Simulation summary

Calculations on MgSnP in R-3m, rhombohedral with PET-MAD-S 1.6 (machine-learned potential) yield a G_H of 26.57 GPa, a Young's modulus (Voigt–Reuss–Hill average) of 68.21 GPa, a C11 of 91.85 GPa, a C12 of 41.30 GPa, a C13 of 19.71 GPa and a C33 of 128.3 GPa. With PET-OMAD-S (machine-learned potential), we obtain for ZnSiAsP in I2_12_12_1, orthorhombic a Debye temperature from elastic wave velocities of 410.8 K. With evGW0@r²SCAN, we obtain for scandium substituting for indium in Rb2KInF6 in I4/m, tetragonal (1 out of 4) a theoretical largest spacing between adjacent energy levels near the Fermi level of 9.986 eV and a theoretical energy of the lowest unoccupied state relative to the highest occupied state of 9.986 eV. With r²SCAN+rVV10, we obtain for lead substituting for aluminum in ZrCo2Al in Fm-3m, cubic (1 out of 8) a density of states N(E) averaged over approximately E_F ± 0.4 eV of 0.414 states/eV per atom, a spin polarisation in the vicinity of the Fermi level of 56.41 %, a net spin magnetisation per cell of 9.005 Bohr magnetons and a maximum site-projected spin moment of 0.936 Bohr magnetons. Calculations on the (101) surface of Sr3Ti2O6 in I4/mmm (7.6 Å film) with HSE06 yield an electron work function of 2.00 eV. With r2SCAN, we obtain for Ni6AgS8 in R-3 a density of states N(E) averaged over approximately E_F ± 0.4 eV of 0.530 states/eV per atom. Calculations on Sc8P4SeS3 in Fmm2 with PBEsol yield an average volume per atom of 17.9 Å³/atom. Calculations on silicon substituting for antimony in RbGaSbH in P3m1, trigonal (1 out of 9) with r2SCAN (remark: doubtful) yield a substitution energy E_sub of 1.95 eV. With r²SCAN+D3(BJ), we obtain for a neutral Ru vacancy in Ru2Cl5I in Amm2 (32-atom cell) a mean outward NN displacement Δr around the defect of -0.016 Å and a maximum host-atom displacement of 0.337 Å. Calculations on the (010) YO2 surface in C2/m, monoclinic (3.7 Å thin film) with LAK yield an electron affinity (EA) of 1.78 eV. Calculations on a free-standing 2D crystal of Hf4S7Se in Cm, monoclinic (1L nanosheet) with HSE06+D3(BJ) (remark: doubtful) yield a conduction-band effective mass of 0.43 m_e. Calculations on Sr substituting for Ba in Ba2MgZn3Si4 in P-4m2 (1 in 8) with r2SCAN yield a unit-cell parameter a of 4.432 Å, a c lattice constant of 10.79 Å, a mean dopant-site bond length (CN = 16) of 3.401 Å and a per-atom volume change ΔV/V_0 of -0.838 %. Calculations on a neutral H vacancy in Sr4N2HBr in R-3m (32-atom cell, from the pure elements) with PBEsol yield an E_f of 1.12 eV. With PBEsol, we obtain for La2AgSn2 in P4/mbm a density of states N(E) averaged over approximately E_F ± 0.2 eV of 0.649 states/eV per atom, a G_H of 28.27 GPa, a Young's modulus (Voigt–Reuss–Hill average) of 73.73 GPa, a C11 of 72.34 GPa, a C12 of 50.47 GPa and a C13 of 55.80 GPa. With HSEsol+SOC, we obtain for LaBiO2Se in P2_1/m, monoclinic a theoretical electronic band gap of 2.63 eV. Calculations on KHTe in P1, triclinic with SevenNet-0 (machine-learned potential) (remark: doubtful) yield a bulk modulus of 15 GPa. Calculations on a neutral indium-on-yttrium antisite in YScInN3 in P2/m, monoclinic (24-atom supercell, referenced to the pure elements) with r²SCAN+D3(BJ) yield an E_f of 4.02 eV. Calculations on the (110) surface of SrAg2Te2 in C2/c (9.7 Å film) with HISS (remark: doubtful: it includes the strain energy of another functional's geometry) yield a γ_surf of 0.32 J/m2. With PBEsol, we obtain for a neutral Rb vacancy (site 1 of 2) in RbSbS2 in P-1 (32-atom cell) a net spin magnetisation per cell of 0.995 Bohr magnetons and a maximum site-projected spin moment of 0.132 Bohr magnetons. Calculations on a neutral yttrium-on-nickel antisite (next to 12 Ni, 1 Si and 1 Y) in YNi11Si in C2/m, monoclinic (26-atom supercell, referenced to the pure elements) with PBEsol yield an E_f of -0.67 eV. With PBEsol, we obtain for silver substituting for nickel in Hf2TiNi4Si4 in Immm, orthorhombic (1 out of 12) a density of states N(E) averaged over approximately E_F ± 0.4 eV of 0.444 states/eV per atom. Calculations on the (100) HfTaC2 surface in P4/nmm, tetragonal (9.6 Å thin film) with optB88-vdW yield a density of states N(E) averaged over approximately E_F ± 0.2 eV of 0.367 states/eV per atom. Calculations on Fe2Pd3Au in P4/mmm, tetragonal with PET-OMat-S (machine-learned potential) yield a bulk modulus of 149 GPa. Calculations on the (10-10) TiNb2Zn6 surface in P6/mmm, hexagonal (18.9 Å thin film) with WC yield a density of states N(E) averaged over approximately E_F ± 0.2 eV of 0.729 states/eV per atom. Calculations on the (110) MnAu2Ga surface in Fm-3m, cubic (8.9 Å thin film) with optPBE-vdW yield a theoretical electronic band gap of 0.00 eV. With GAM, we obtain for zirconium substituting for yttrium in YHOS in P2_1/m, monoclinic (1 out of 8) a net spin magnetisation per cell of 0.999 Bohr magnetons and a maximum site-projected spin moment of 0.595 Bohr magnetons. Calculations on the (010) PtNi3Si4 surface in P2_1/m, monoclinic (8.5 Å thin film) with r²SCAN+rVV10 yield an electron work function of 4.84 eV. Calculations on the (11-20) SnGe3Se3Te surface in R3m, rhombohedral (4.0 Å thin film) with PBEsol yield a γ_surf of 0.26 J/m2. With HSE06, we obtain for a neutral In-on-Cu antisite in LiCuIn2S4 in I-4 (40-atom cell) a theoretical largest spacing between adjacent energy levels near the Fermi level of 1.160 eV and a theoretical energy of the lowest unoccupied state relative to the highest occupied state of 1.017 eV. With HSE06, we obtain for SrRh2SiGe in P4/nmm, tetragonal a theoretical electronic band gap of 0.00 eV. Calculations on a neutral vacant antimony site (site 2 of 3) in InAl3PSb3 in Pmm2, orthorhombic (supercell size: 32 atoms) with PBEsol+D3 yield a net spin magnetisation per cell of 0.926 Bohr magnetons and a maximum site-projected spin moment of 0.193 Bohr magnetons. Calculations on RuCo4Ni3 in Pmm2, orthorhombic with r2SCAN (remark: doubtful; without LO-TO splitting) yield a highest optical phonon frequency at Γ of 269 1/cm.